DFT results

Q: What does DFT-PBEsol give for Sr2Rh3 (space group Cmce)?
A: The net moment is 0.00 μB per atom.

Q: What does r2SCAN+rVV10 give for LiAuO2 (space group C2/m)?
A: The bulk modulus is 88 GPa.

Q: What does r2SCAN+rVV10 give for TlCoF3 (space group P4/mmm)?
A: The computed band gap is 1.45 eV.

Task: estimate the DFT (r2SCAN) result for NbW8Mo (space group R3m).
Answer: shear modulus 144 GPa and Young's modulus 373 GPa